DFT results

According to r²SCAN+rVV10, one N2 molecule in borophosphosilicate glass (Si₂₈B₆P₄O₇₅, B:P:Si = 3:2:14) (at one cell's bottleneck, in a ring of 5 Si, 3 B, 2 P and 10 O atoms, centred 1.99 Å from the nearest atom of the undisturbed glass, closest contact N to B 2.56 Å, at the transition state) (remark: the glass is a bond-switching model) has a molecular Bader charge of -0.03 e, a molecular bond length d of 1.112 angstrom, a max. glass-atom displacement of 0.83 angstrom and an E_strain (glass) of 0.67 eV. At the r²SCAN+rVV10 level, one NH3 molecule in a-TiSi₂O₆ (at one cell's lowest site, centred 2.3 Å from the nearest atom of the undisturbed glass, closest contact H to O 1.78 Å, at rest) (remark: a learned potential made the glass; bonds of the glass change; counted from a lower form of the glass) shows a molecular Bader charge of 0.09 e, a length of the molecule's longest bond of 1.027 angstrom, a max. glass-atom displacement of 0.60 angstrom and an E_strain (glass) of 0.55 eV. At the r²SCAN+rVV10 level, one H2 molecule in a-Na₂Si₂O₅ (at one cell's bottleneck, in a ring of 2 Na, 3 Si and 5 O atoms, centred 1.74 Å from the nearest atom of the undisturbed glass, closest contact H to O 2.01 Å, at the transition state) (remark: a learned potential made the glass; bonds of the glass change) shows a molecular Bader charge of -0.03 e, a molecular bond length d of 0.745 angstrom, a max. glass-atom displacement of 0.77 angstrom and an E_strain (glass) of 0.27 eV. At the r²SCAN+rVV10 level, one H2O molecule in a-GeSe (at one cell's lowest site, centred 2.83 Å from the nearest atom of the undisturbed glass, closest contact H to Se 2.36 Å, at rest) (remark: a learned potential made the glass) shows a molecular Bader charge of -0.03 e, a length of the molecule's longest bond of 0.982 angstrom, a max. glass-atom displacement of 0.27 angstrom and an E_strain (glass) of 0.12 eV.